Computed values

Q: What does r2SCAN+SOC give for Ga2Sn4BiAs (Aem2) (+3.6% biaxial strain in the (001) plane, other dimensions held)?
A: The computed bandgap energy is 0.00 eV.

Q: What does r2SCAN give for CdZnRu4Y6 (No. 123) (uniaxial strain ∥ [001]: -2.25%, transverse dimensions constant)?
A: The ⟨dNN⟩ is 2.950 angstrom, the shortest Ru–X distance (X in the first shell) is 2.891 angstrom and the longest Ru–X distance (X = first-shell neighbor) is 2.976 angstrom.